Computed values

When aqueous [Mn(C5H7O2)(OH)(H2O)2] (distorted trigonal bipyramidal, sextet, ligand bound by 2 carbonyl O; ligand, in any protonation state: acetylacetonate) is calculated with B3LYP-D4/C-PCM with no outer waters, the shortest bond length from Mn to the ligand's carbonyl O is 2.098 Å, the longest bond length from Mn to the ligand's carbonyl O is 2.127 Å, the Mn–OH distance is 2.001 Å, the minimum Mn–O(H2O) bond distance is 2.231 Å and the maximum Mn–O(water) bond length is 2.293 Å.